## Ba2 I1 Mn1 O3 [No. 129]
r2SCAN+rVV10 results
volume: 20 Å³ per atom

## ordered Sn0.5Ge0.25Si0.25 [No. 122]
HSE06 hybrid DFT results
calculated minimum vertical gap between the valence and conduction bands: 0.59 eV

## (310)-oriented Be1 Mg1 Te3 Zn1 surface [No. 9]
r2SCAN meta-GGA results
γ_surf: 0.3 J m⁻²

## Ba1 Ge3 Mg5 [No. 62]
r2SCAN meta-GGA results
E_form: -0.4 eV per atom